MgZn3Se4 in P-43m, F on Se's site, an ordered alloy | G0W0 from r2SCAN + r2SCAN relaxation energies (remark: the host's gap may be too narrow; not converged with the cell's size; not checked against measurements) | transition level above valence band (+1/-1): 2.54 eV
wurtzite AlN in P63mc, Mg on Al's site next to Zr on Al's site, charge -1, spin 1/2, about Cs symmetry, nucleus: Al with 4 N at 1.84 to 1.90 Å, 3.25 Å from the atom with the most spin, mean of 2 alike | DD-PBE0 on HSE06 geometries (remark: the isotropic part lacks core polarization) | isotropic ²⁷Al hyperfine coupling a: 14.5 MHz | axial ²⁷Al hyperfine coupling b (A∥ = a + 2b): 1.19 MHz
hydroxylated α-cristobalite SiO2(101) (single silanols, 4.9 OH/nm²), band of the Sn-O stretch of OH bonded to Sn (one mode per cell) at the reacting site after the step Sn-O-H* + HfCl4 → Sn-O-HfCl3* + HCl (earlier: SnCl4 binds at O-H and loses Cl as HCl, then H2O replaces the grafted group's Cl with OH, releasing HCl (three times)), 1.6 nm² supercell | rev-vdW-DF2 (remark: such values missed their lab check in r2SCAN+rVV10; the product may have lower forms) | harmonic wavenumber: 566 cm-1
rutile GeO2 in P42/mnm, Ga on Ge's site next to a vacancy of O, charge 0, spin 1/2, about Cs symmetry, nucleus: Ge with 5 O at 1.86 to 1.93 Å, with the most spin | PBEsol on HSE06 geometries (remark: this charge is never the stable one; the isotropic part lacks core polarization) | isotropic ⁷³Ge hyperfine coupling a: -385 MHz | axial ⁷³Ge hyperfine coupling b (A∥ = a + 2b): -9.21 MHz